Calculated properties

rubidium cadmium gold sulfide RbCdAuS2 (No. 54) by r2SCAN+rVV10 -> highest phonon frequency 350 cm-1, mean phonon frequency 140 cm-1, Debye temperature of the mean phonon frequency 268 K, widest phonon gap 69 cm-1, zero point energy 26.0 meV/atom, isochoric specific heat at 298 K 0.257 J/(g K)
potassium silver sulfide K2Ag4S3 (No. 12) by r2SCAN -> highest phonon frequency 290 cm-1, highest longitudinal phonon frequency at gamma 268 cm-1, mean phonon frequency 123 cm-1, Debye temperature of the mean phonon frequency 236 K, widest phonon gap 0 cm-1, zero point energy 22.8 meV/atom
silver magnesium tin selenide Ag2MgSnSe4 (No. 82) by r2SCAN+rVV10 -> highest phonon frequency 298 cm-1, highest longitudinal phonon frequency at gamma 298 cm-1, mean phonon frequency 138 cm-1, Debye temperature of the mean phonon frequency 264 K, widest phonon gap 34 cm-1, zero point energy 25.6 meV/atom
Th2Pd2In (P4/mbm) by r2SCAN -> highest phonon frequency 157 cm-1, mean phonon frequency 91 cm-1, Debye temperature of the mean phonon frequency 175 K, widest phonon gap 14 cm-1, zero point energy 17.0 meV/atom, isochoric specific heat at 298 K 0.155 J/(g K)
NaNbSeS (No. 186) by r2SCAN -> highest phonon frequency 390 cm-1, mean phonon frequency 213 cm-1, Debye temperature of the mean phonon frequency 408 K, widest phonon gap 12 cm-1, zero point energy 39.5 meV/atom, isochoric specific heat at 298 K 0.399 J/(g K)
zinc telluride (No. 186) by r2SCAN+rVV10 -> highest phonon frequency 208 cm-1, highest longitudinal phonon frequency at gamma 208 cm-1, mean phonon frequency 129 cm-1, Debye temperature of the mean phonon frequency 247 K, widest phonon gap 18 cm-1, zero point energy 23.9 meV/atom [expt.: ZnTe (F-43m): Debye temperature = 223 K; ZnTe (ZnS structure, F-43m): zone-centre LO phonon = 206 cm⁻¹ (infrared reflectivity oscillator fit)]
HZO (No. 14) by r2SCAN -> highest phonon frequency 790 cm-1, mean phonon frequency 350 cm-1, Debye temperature of the mean phonon frequency 672 K, widest phonon gap 53 cm-1, zero point energy 65.2 meV/atom, isochoric specific heat at 298 K 0.346 J/(g K)
InAl2N3 (Cc) by r2SCAN -> highest phonon frequency 834 cm-1, highest longitudinal phonon frequency at gamma 834 cm-1, mean phonon frequency 462 cm-1, Debye temperature of the mean phonon frequency 886 K, widest phonon gap 26 cm-1, zero point energy 85.9 meV/atom
magnesium manganese fluoride MgMnF5 (No. 2) by r2SCAN+U -> highest phonon frequency 750 cm-1, highest longitudinal phonon frequency at gamma 750 cm-1, mean phonon frequency 303 cm-1, Debye temperature of the mean phonon frequency 581 K, widest phonon gap 7 cm-1, zero point energy 56.3 meV/atom
rubidium palladium hydride Rb2PdH4 (No. 136) by r2SCAN -> highest phonon frequency 1874 cm-1, mean phonon frequency 604 cm-1, Debye temperature of the mean phonon frequency 1158 K, widest phonon gap 669 cm-1, zero point energy 112.2 meV/atom, isochoric specific heat at 298 K 0.378 J/(g K)
Sr4SeS3 (No. 12) by r2SCAN+rVV10 -> highest phonon frequency 279 cm-1, highest longitudinal phonon frequency at gamma 279 cm-1, mean phonon frequency 152 cm-1, Debye temperature of the mean phonon frequency 291 K, widest phonon gap 7 cm-1, zero point energy 28.2 meV/atom
zinc platinum oxide ZnPt3O6 (No. 65) by r2SCAN -> highest phonon frequency 779 cm-1, mean phonon frequency 390 cm-1, Debye temperature of the mean phonon frequency 748 K, widest phonon gap 9 cm-1, zero point energy 72.5 meV/atom, isochoric specific heat at 298 K 0.243 J/(g K)
LaZrSbO6 (No. 149) by r2SCAN -> highest phonon frequency 690 cm-1, highest longitudinal phonon frequency at gamma 690 cm-1, mean phonon frequency 347 cm-1, Debye temperature of the mean phonon frequency 666 K, widest phonon gap 48 cm-1, zero point energy 64.6 meV/atom
Ba4SbAsO (I4mm) by r2SCAN+rVV10 -> highest phonon frequency 368 cm-1, highest longitudinal phonon frequency at gamma 288 cm-1, mean phonon frequency 111 cm-1, Debye temperature of the mean phonon frequency 214 K, widest phonon gap 65 cm-1, zero point energy 20.7 meV/atom
dicobalt germanide (No. 62) by r2SCAN -> highest phonon frequency 317 cm-1, mean phonon frequency 196 cm-1, Debye temperature of the mean phonon frequency 376 K, widest phonon gap 0 cm-1, zero point energy 36.4 meV/atom, isochoric specific heat at 298 K 0.362 J/(g K)
vanadium boride V3B4 (No. 71) by r2SCAN -> highest phonon frequency 926 cm-1, mean phonon frequency 507 cm-1, Debye temperature of the mean phonon frequency 973 K, widest phonon gap 116 cm-1, zero point energy 94.3 meV/atom, isochoric specific heat at 298 K 0.557 J/(g K)
strontium bismuth tin sulfide SrBi2SnS6 (No. 146) by r2SCAN+rVV10 -> highest phonon frequency 313 cm-1, highest longitudinal phonon frequency at gamma 309 cm-1, mean phonon frequency 163 cm-1, Debye temperature of the mean phonon frequency 312 K, widest phonon gap 0 cm-1, zero point energy 30.2 meV/atom
MgSnTeO6 (P-31c) by r2SCAN -> highest phonon frequency 734 cm-1, highest longitudinal phonon frequency at gamma 734 cm-1, mean phonon frequency 401 cm-1, Debye temperature of the mean phonon frequency 770 K, widest phonon gap 44 cm-1, zero point energy 74.6 meV/atom
lithium calcium uranium fluoride LiCaUF8 (No. 82) by r2SCAN+U -> highest phonon frequency 569 cm-1, highest longitudinal phonon frequency at gamma 549 cm-1, mean phonon frequency 270 cm-1, Debye temperature of the mean phonon frequency 518 K, widest phonon gap 7 cm-1, zero point energy 50.2 meV/atom
cesium actinium fluoride CsAc3F10 (No. 225) by r2SCAN -> highest phonon frequency 467 cm-1, highest longitudinal phonon frequency at gamma 463 cm-1, mean phonon frequency 187 cm-1, Debye temperature of the mean phonon frequency 358 K, widest phonon gap 62 cm-1, zero point energy 34.8 meV/atom
barium yttrium chromium oxide Ba2YCr3O7 (No. 47) by r2SCAN+U -> highest phonon frequency 722 cm-1, highest longitudinal phonon frequency at gamma 673 cm-1, mean phonon frequency 303 cm-1, Debye temperature of the mean phonon frequency 581 K, widest phonon gap 0 cm-1, zero point energy 56.3 meV/atom
lead bismuth telluride PbBi4Te7 (No. 164) by r2SCAN+rVV10 -> highest phonon frequency 145 cm-1, mean phonon frequency 81 cm-1, Debye temperature of the mean phonon frequency 155 K, widest phonon gap 0 cm-1, zero point energy 15.0 meV/atom, isochoric specific heat at 298 K 0.152 J/(g K)
Cu2O3 (Ia-3) by r2SCAN (remark: may be too low, without LO-TO splitting) -> highest phonon frequency 634 cm-1
BaLa2WO7 (P21/c) by r2SCAN -> highest phonon frequency 791 cm-1, mean phonon frequency 303 cm-1, Debye temperature of the mean phonon frequency 581 K, widest phonon gap 79 cm-1, zero point energy 56.3 meV/atom, isochoric specific heat at 298 K 0.314 J/(g K)